Compound; System; Method; Remark; ¹¹⁵In Fermi contact hyperfine coupling [MHz]; ¹¹⁵In A-tensor principal value (smallest by absolute value) [MHz]; ¹¹⁵In hyperfine interaction along the principal axis of second-strongest coupling [MHz]; ¹¹⁵In hyperfine interaction along the principal axis of strongest coupling [MHz]
a-InGaZnO (In:Ga:Zn = 1:3:6); "In atom (neighbours O at 2.07, 2.10, 2.15, 2.19 and 2.31 Å; nearest metal Ga at 3.18 Å; 5.01 Å from the defect) at an O vacancy (charge +1; the missing O was bonded to 1 Ga and 3 Zn; nearest metals Ga at 1.8 Å, Zn at 1.9 Å, Zn at 2.3 Å, Zn at 2.7 Å and Zn at 3.0 Å)"; LAK on r²SCAN geometries; "not checked against measurements; a learned potential made the glass; the isotropic part lacks core polarization; this form is never the stable one in HSE06"; 55.2; 53.1; 53.2; 59.3
non-crystalline In-Ga oxide of metal composition In:Ga = 1:5; "In atom (neighbours O at 2.09, 2.12, 2.16, 2.19 and 2.29 Å; nearest metal Ga at 3.05 Å; 5.21 Å from the defect) at an O vacancy holding one H (charge 0; as H on metal; the missing O was bonded to 3 Ga; nearest metals Ga at 1.8 Å, Ga at 2.0 Å, Ga at 2.7 Å, Ga at 3.1 Å and Ga at 3.4 Å)"; DFT-r2SCAN; "not checked against measurements; a learned potential made the glass; this method's Ga and In couplings were 30 to 70% too small in two measured radicals; the isotropic part lacks core polarization; this form is never the stable one in HSE06"; 82.1; 81.3; 81.6; 83.5
a-InGaZnO (In:Ga:Zn = 1:1:4); "In atom (neighbours O at 2.09, 2.13, 2.13, 2.14 and 2.18 Å; nearest metal Zn at 3.02 Å; 2.79 Å from the defect) at interstitial H (charge 0; as H on metal; nearest metals Zn at 1.7 Å, In at 2.0 Å, Zn at 2.7 Å, In at 2.8 Å and Zn at 3.2 Å)"; HSE06 on r²SCAN geometries; "a learned potential made the glass; the structure isn't a minimum in HSE06; this method's Ga and In couplings were 30 to 70% too small in two measured radicals; the isotropic part lacks core polarization; this form is never the stable one in HSE06"; -54.2; -52.2; -54.4; -55.8
a-InGaZnO (In:Ga:Zn = 1:1:2); "In atom (neighbours O at 2.10, 2.14, 2.20, 2.26, 2.27 and 2.31 Å; nearest metal Zn at 3.28 Å; 4.74 Å from the defect) at an O vacancy (charge +1; the missing O was bonded to 1 In, 1 Ga and 2 Zn; nearest metals Ga at 1.7 Å, Zn at 2.2 Å, In at 2.4 Å, Zn at 2.9 Å and Ga at 3.2 Å)"; DFT-r2SCAN; "not checked against measurements; a learned potential made the glass; this method's Ga and In couplings were 30 to 70% too small in two measured radicals; the isotropic part lacks core polarization; this form is never the stable one in HSE06"; 71.6; 68.4; 69.0; 77.2
amorphous In-Ga-Zn oxide (In:Ga:Zn = 2:1:1); "In atom (neighbours O at 2.12, 2.16, 2.20 and 2.27 Å; nearest metal Ga at 3.18 Å; 2.02 Å from the defect) with the most spin in its sphere at an O vacancy (charge +1; the missing O was bonded to 2 In and 1 Ga; nearest metals In at 2.0 Å, In at 2.1 Å, Ga at 2.8 Å, Zn at 3.7 Å and Ga at 3.8 Å)"; LAK on r²SCAN geometries; "not checked against measurements; a learned potential made the glass; the isotropic part lacks core polarization; this form is never the stable one in HSE06"; 4073; 3977; 3983; 4260
a-InGaZnO (In:Ga:Zn = 2:1:2); "In atom (neighbours O at 2.16, 2.20, 2.21 and 2.21 Å; nearest metal Zn at 3.07 Å; 1.97 Å from the defect) with the most spin in its sphere at an O vacancy (charge +1; the missing O was bonded to 3 In and 1 Zn; nearest metals In at 2.0 Å, Zn at 2.1 Å, In at 2.2 Å, In at 2.6 Å and Zn at 3.6 Å)"; DFT-r2SCAN; "not checked against measurements; a learned potential made the glass; this method's Ga and In couplings were 30 to 70% too small in two measured radicals; the isotropic part lacks core polarization; this form is never the stable one in HSE06"; 3523; 3434; 3436; 3699
low-density amorphous structure of InGaZnO4 at 5.24 grams per cubic centimetre; "In atom (neighbours O at 2.06, 2.10, 2.15 and 2.16 Å; nearest metal Zn at 2.91 Å; 1.86 Å from the defect) at an O vacancy holding one H (charge 0; as H on metal; the missing O was bonded to 1 In and 2 Zn; nearest metals Zn at 1.8 Å, In at 1.9 Å, Zn at 2.1 Å, Zn at 2.5 Å and Zn at 3.2 Å)"; DFT-r2SCAN; "not checked against measurements; a learned potential made the glass; this method's Ga and In couplings were 30 to 70% too small in two measured radicals; the isotropic part lacks core polarization; this form is never the stable one in HSE06"; 944; 892; 904; 1036
non-crystalline In-Zn oxide of metal composition In:Zn = 1:2; "In atom (neighbours O at 2.05, 2.05, 2.14, 2.19 and 2.35 Å; nearest metal Zn at 2.84 Å; 4.97 Å from the defect) at an O vacancy holding one H (charge 0; as H on metal; the missing O was bonded to 1 In and 3 Zn; nearest metals In at 1.9 Å, Zn at 1.9 Å, In at 2.4 Å, In at 2.6 Å and Zn at 3.2 Å)"; LAK on r²SCAN geometries; "not checked against measurements; a learned potential made the glass; it may ionize in a larger cell; the isotropic part lacks core polarization; this form is never the stable one in HSE06"; 31.8; 29.9; 30.2; 35.2
a-InGaZnO (In:Ga:Zn = 3:1:1); "In atom (neighbours O at 2.08, 2.10, 2.11, 2.16, 2.29 and 2.58 Å; nearest metal Zn at 2.92 Å; 4.84 Å from the defect) at an O vacancy (charge +1; the missing O was bonded to 3 In; nearest metals In at 1.9 Å, In at 2.1 Å, In at 2.7 Å, Zn at 3.2 Å and In at 3.6 Å)"; LAK on r²SCAN geometries; "not checked against measurements; a learned potential made the glass; the isotropic part lacks core polarization; this form is never the stable one in HSE06"; 31.0; 28.9; 29.1; 35.1
a-InGaZnO (In:Ga:Zn = 5:1:6); "In atom (neighbours O at 2.07, 2.15, 2.19, 2.19, 2.20 and 2.48 Å; nearest metal Zn at 2.91 Å; 5.59 Å from the defect) at an O vacancy holding one H (charge 0; as H on metal; the missing O was bonded to 2 In and 2 Zn; nearest metals In at 2.0 Å, Zn at 2.0 Å, In at 2.2 Å, Zn at 2.7 Å and Ga at 3.6 Å)"; DFT-r2SCAN; "not checked against measurements; a learned potential made the glass; this method's Ga and In couplings were 30 to 70% too small in two measured radicals; the isotropic part lacks core polarization; this form is never the stable one in HSE06"; 47.1; 43.9; 44.3; 52.9
In2O3 (amorphous); "In atom (neighbours O at 2.04, 2.09 and 2.19 Å; nearest metal In at 3.19 Å; 2.46 Å from the defect) with the most spin in its sphere at an O vacancy holding one H (charge 0; as H on metal; the missing O was bonded to 3 In; nearest metals In at 2.1 Å, In at 2.5 Å, In at 2.5 Å, In at 3.3 Å and In at 3.6 Å)"; HSE06 on r²SCAN geometries; "not checked against measurements; a learned potential made the glass; it may ionize in a larger cell; this method's Ga and In couplings were 30 to 70% too small in two measured radicals; the isotropic part lacks core polarization; this form is never the stable one in HSE06"; 5274; 5172; 5175; 5476
non-crystalline In-Zn oxide of metal composition In:Zn = 1:3; "In atom (neighbours O at 2.09, 2.10, 2.16, 2.17 and 2.18 Å; H at 2.03 Å; nearest metal Zn at 2.99 Å; 2.03 Å from the defect) at an O vacancy holding two H (charge +1; as two H on metals; the missing O was bonded to 2 In and 2 Zn; nearest metals Zn at 1.8 Å, Zn at 2.4 Å, In at 2.5 Å, In at 2.6 Å and Zn at 2.7 Å)"; DFT-r2SCAN; "a learned potential made the glass; the structure isn't a minimum in HSE06; this method's Ga and In couplings were 30 to 70% too small in two measured radicals; the isotropic part lacks core polarization; this form is never the stable one in HSE06"; -91.0; -53.0; -108; -111